Computed values

crystal, symmetry, system, functional, remark, result
Sn2BiTaO6, #87, -, PBE, doubtful: it includes the strain energy of another functional's geometry, formation energy -1.59 eV/atom
pyrite-type PtP2, #205, biaxially strained by -1.5% in the (001) plane, PBEsol, -, "hole mass (harmonic mean over directions) 0.230 m_e; energy relative to the unstrained cell 10.85 meV/atom; mean in-plane stress, positive in tension -7.688 GPa"